First-principles data

## Mg3MnN3 (#63)
r2SCAN+rVV10 results
largest atomic spin magnetic moment: 1.712 μB

## Mg2HgZn2Se5 (I-4m2), (100) surface, 4.1 Å film
DFT (PBEsol) results
electron affinity: 3.8 eV